r2SCAN predicts that an O atom (bonded to 1 In, 1 Ga and 2 Zn at 1.84 to 2.24 Å) in a-InGaZnO4 obtained at a quenching rate of 3 K ps⁻¹ (pristine, quenched model 3) (remark: such values missed their lab check; a learned potential made the glass) has a ¹⁷O quadrupole coupling C_Q (eQV_zz/h) of -2.82 MHz and a quadrupolar asymmetry of 0.49.
r2SCAN gives an O atom (bonded to 1 Ga and 3 Zn; 2.85 Å from the defect) at an O vacancy (charge 0; the missing O was bonded to 2 Ga and 2 Zn; nearest metals Ga at 1.4 Å, Ga at 1.6 Å, Zn at 2.1 Å, Zn at 2.5 Å and Zn at 3.3 Å) in amorphous In-Ga-Zn oxide (In:Ga:Zn = 1:3:6) (remark: such values missed their lab check; a learned potential made the glass) a ¹⁷O quadrupole coupling C_Q (eQV_zz/h) of -1.64 MHz and a quadrupolar asymmetry of 0.76.
r2SCAN gives an O atom (bonded to 3 In at 2.05 to 2.20 Å) in amorphous In-Ga-Zn oxide (In:Ga:Zn = 2:1:1) (defect-free, quenched sample 1) (remark: such values missed their lab check; a learned potential made the glass; the sign means little, as η is near 1) a ¹⁷O quadrupole coupling C_Q (eQV_zz/h) of -3.93 MHz and a quadrupolar asymmetry of 0.94.